DFT results

At the LDA level, a freestanding sheet of monoclinic zirconium tin selenide (ZrSnSe4) in P2_1/m, no. 11 (N = 2 layers) shows an ionization potential of 6.01 eV.